DFT results

When K3O(NO2) (space group I4cm) is calculated with HSE06, the calculated direct gap Eg^dir is 1.39 eV.

When Y3Fe4Al2 (space group P-1) is calculated with r2SCAN, the shear modulus μ is 53.2 GPa and the Young's modulus is 131 GPa.

We ran r2SCAN on BaRh2Ge2 (space group P21/c) and found that its bulk modulus B is 97 GPa.

We ran PBEsol+DMFT at 600 K with a fixed double counting, paramagnetic on L10 FeNi (space group P4/mmm) and found that its paramagnetic DMFT band gap is 0.0 eV, its highest DMFT-calculated instantaneous local moment along the quantization axis is 2.56 μ_B and its largest screened local moment along one axis from paramagnetic DMFT is 2.19 μ_B.